Computed values

| formula | space group | functional | result |
|---|---|---|---|
| Ca2AsVO6 | I4/m | DFT-PBE | ρ_calc 4.533 g/cm^3; mean nearest-neighbour (NN) spacing 1.991 Å; cell parameter a 5.349 Å; c 7.734 Å; mean distance between the arsenic site and the 6 closest atoms 1.871 Å |
| In3Y2N5 | I4/mmm | DFT (LDA) | theoretical energy gap 0.48 eV |